We ran DFT-r2SCAN on SrMg₂Pd₂Sn₂ in R-3m and found that its interband ε2 (3 eV) is 7.3 and its interband ε2 (5 eV) is 6.3. When Sr₃Au₂Bi₂ in C2/m is calculated with r2SCAN+rVV10, the interband ε2 (0.5 eV) is 12, the interband ε2 (0.75 eV) is 6.6, the interband ε2 (1 eV) is 7.3, the interband ε2 (1.25 eV) is 11, the interband ε2 (1.5 eV) is 11 and the interband ε2 (2 eV) is 8.5. When PdAu₂Bi in Pmmn is calculated with DFT-r2SCAN, the interband ε2 (0.5 eV) is 66, the interband ε2 (0.75 eV) is 67, the interband ε2 (1 eV) is 55, the interband ε2 (1.25 eV) is 47, the interband ε2 (1.5 eV) is 33 and the interband ε2 (2 eV) is 21. We ran DFT-r2SCAN on Ba2MgZn in Fm-3m and found that its interband ε2 (0.5 eV) is 32, its interband ε2 (0.75 eV) is 32, its interband ε2 (1 eV) is 24, its interband ε2 (1.25 eV) is 12, its interband ε2 (1.5 eV) is 9.0 and its interband ε2 (2 eV) is 14. We ran DFT-r2SCAN on Ca2Pd4Zn3 in Cmce and found that its interband ε2 (0.5 eV) is 103, its interband ε2 (0.75 eV) is 67, its interband ε2 (1 eV) is 43, its interband ε2 (1.25 eV) is 29, its interband ε2 (1.5 eV) is 21 and its interband ε2 (2 eV) is 13. We ran DFT-r2SCAN on MgInAl in C2/m and found that its interband ε2 (3 eV) is 4.6 and its interband ε2 (5 eV) is 1.6. We ran DFT-r2SCAN on Ti₃NbN₄ in Pm-3m and found that its interband ε2 (0.5 eV) is 36, its interband ε2 (0.75 eV) is 14, its interband ε2 (1 eV) is 7.1, its interband ε2 (1.25 eV) is 5.3, its interband ε2 (1.5 eV) is 3.8 and its interband ε2 (2 eV) is 1.8. We ran DFT-r2SCAN on Mg₄Cu₂Zn in R-3m and found that its interband ε2 (0.5 eV) is 73, its interband ε2 (0.75 eV) is 52, its interband ε2 (1 eV) is 44, its interband ε2 (1.25 eV) is 29, its interband ε2 (1.5 eV) is 21 and its interband ε2 (2 eV) is 26.